At the optB88-vdW level, ZrTiV₃Ir (R3m, rhombohedral) shows a calculated band gap of 0.0 eV.
According to WC, Rh₇In (Fm3̄m, cubic) has a DOS near EF (about ±0.4 eV) of 1.112 states/eV per atom.